DFT results

With PBEsol, we obtain for Ti5Cr [Cmmm] an average volume per atom of 15.6 Å³ per atom.
Calculations on the (0001) surface of FeCuO3 [R-3] (13.6 Å film) with r²SCAN (remark: not the ground state) yield a surface energy γ of 0.58 J/m2.
Calculations on Al6P5Sb(100) [C2] (film 17.7 angstroms in thickness) with HSE06 yield a VBM depth below vacuum of 5.75 eV.
With r²SCAN+SOC, we obtain for VIr2Zn [P4/mmm] an E_f of -0.45 eV/atom.
With HSE06, we obtain for Cd_Ga (4-fold site) in Ga3S4 [I41/amd] (substituted fraction x = 1/12) a density of electronic states g(E) within roughly 0.4 eV on either side of the Fermi level of 0.201 states/eV per atom.
With r²SCAN+rVV10, we obtain for MnFe3Co2 [Cmmm] a net magnetic moment μ of 2.47 μB/atom.
With r²SCAN+SOC, we obtain for Ge_Al (8-fold site) in Ca3Ag2Al9 [C2/m] (substituted fraction x = 1/18) (remark: doubtful: it includes the strain energy of another functional's geometry) a substitution energy of 0.26 eV.
With HSE06, we obtain for Ba4Na4SeS3F4 [I4mm] a ΔH_mix relative to BaNaSeF (P4/nmm) and BaNaSF (P4/nmm) of 2.099 meV/atom.
Calculations on YHfIr2(110) [P4/mmm] (film 4.5 angstroms in thickness) with LDA yield a workfunction of 3.96 eV.
With HSE06, we obtain for Ta substituting for Ti in Ti2GaC MAX phase [P63/mmc] (1 in 16) (remark: doubtful: it includes the strain energy of another functional's geometry) a substitution energy of 0.18 eV.
With r²SCAN, we obtain for Sb_S (site 2 of 3) in orthorhombic Cu3AsS4 (substituted fraction x = 1/16) a cell parameter a of 7.395 Å, a b-axis lattice constant of 6.467 Å, a lattice parameter c of 6.211 Å, a ⟨d⟩ from the doped site to its 4 NNs of 2.517 Å and an atomic volume change ΔΩ/Ω0 of 2.602 %.
Calculations on ZrTaNb9 [Cm] with optB88-vdW yield a theoretical band gap of 0.00 eV.
With rVV10, we obtain for a 2D slab of HfSn2S2Se4 [C2/m] (2 layers thick) a cleavage energy of 0.37 J/m2.
Calculations on SrPt4Ga2(001) [P42/mnm] (film 8.0 angstroms in thickness) with r²SCAN yield an avg. NN distance rNN of 2.588 Å, a film thickness (nucleus to nucleus) of 6.217 Å and a minimum nearest-neighbour distance of 2.460 Å.
Calculations on the (010) surface of FeCoSi [Pnma] (5.6 Å film) with vdW-DF2 yield a net magnetic moment μ of 0.95 μB/atom.
With HSE06, we obtain for Ge_As in Sr2YAsO6 [R-3] (substituted fraction x = 1/4) (remark: doubtful: it includes the strain energy of another functional's geometry) a substitution energy of 1.79 eV.
With MACE-MPA-0 (machine-learned potential), we obtain for Fe2PdNi [I4/mmm] an elastic stiffness coefficient c44 of 96.50 GPa and a Hill-averaged Poisson ratio of 0.314.
With r²SCAN+D3(BJ), we obtain for Ta2VO6 [C2/m] a maximum spin magnetic moment on a single atom of 2.359 Bohr magnetons.
With HSE06, we obtain for Hf4VC5 [R-3m] a density of electronic states g(E) within roughly 0.4 eV on either side of the Fermi level of 0.189 states/eV per atom.
With PBEsol, we obtain for a (10-10)-oriented slab of VNi3 (≈8 Å thick, Ni → Co substitution at the outermost Ni sites) (remark: doubtful) an avg. NN distance rNN of 2.402 Å, a vertical height h between the lowest and highest atoms of 6.874 Å and a distance from a substituted site to the nearest host atom in the film of 2.392 Å.
Calculations on Ti2MoCu(110) [P4/mmm] (film 6.7 angstroms in thickness) with PBEsol yield a density of electronic states g(E) within roughly 0.2 eV on either side of the Fermi level of 0.989 states/eV per atom.
Calculations on Ir2ZnGa [P4/mmm] with r²SCAN yield an average volume per atom of 13.6 Å³ per atom.
Calculations on P_C (next to 3 V and 3 Zr) in Zr3VIn2C2 [P3m1] (substituted fraction x = 1/8) with r²SCAN+D3(BJ)-ATM (remark: doubtful: the cells may be in different spin or electronic states, so their differences needn't come from the stated change) yield a density of electronic states g(E) within roughly 0.4 eV on either side of the Fermi level of 0.409 states/eV per atom and a total magnetic moment per cell of 2.352 Bohr magnetons.
Calculations on Ta2WVS8 [P-6m2] with PBEsol (remark: doubtful) yield a density of electronic states g(E) within roughly 0.4 eV on either side of the Fermi level of 0.449 states/eV per atom.